Simulation summary

Zr on a lattice site in diamond-cubic Ge (at the measured lattice, charge 0, atom: Ge with 3 Ge at 2.41 to 2.53 Å and 1 Zr at 2.57 Å, 2.6 Å from the defect) was studied in HSE06 ΔSCF on r²SCAN geometries (remark: such values missed their lab check; one k-point can split like atoms by about 0.3 eV), where its binding-energy shift of the Ge 2p photoemission peak from its position in the defect-free material equals -0.50 eV.